Simulation summary

PBEsol, with HSE06's band energies predicts that SnS2 in R-3m (remark: not converged) has a τ_m (electrons) of 23 fs, an electron mobility along the highest-mobility axis (full matrix elements) of 110 cm² V⁻¹ s⁻¹, a μ_n (basal plane) of 110 cm² V⁻¹ s⁻¹, an electron weighted mobility μ_w (mobility × DOS mass^(3/2)) of 86 cm² V⁻¹ s⁻¹ and an electron mobility along [001] (tetragonal) or [0001] (trigonal or hexagonal) of 74 cm² V⁻¹ s⁻¹.